## monoclinic HfO2, complex formed by substitutional niobium on the hafnium site and substitutional tin on the hafnium site (Nb_Hf–Sn_Hf), charge 0, spin 1/2, about C1 symmetry, nucleus: Hf with 7 O at 2.05 to 2.25 Å, 3.4 Å from the atom with the most spin
HSE06 results
integrated spin magnetization in the atom's Voronoi volume: 0.007 electrons
integrated d spin density inside the atomic PAW sphere: 0.006 electrons

## SiO2 glass of ordinary density modelled by the bond-switching method, one Xe atom, at one cell's bottleneck, in a ring of 10 Si and 10 O atoms, centred 2.56 Å from the nearest atom of the undisturbed glass, closest contact Xe to O 2.92 Å
PBE0-D3(BJ) on r²SCAN+rVV10 geometries results
remark: not checked against measurements; the glass is a bond-switching model
permeation energy barrier ΔE_perm (top of the easiest pathway through the glass, with the free gas as zero): 1.24 eV
percolation barrier for diffusion through the glass, measured from the deepest site: 1.54 eV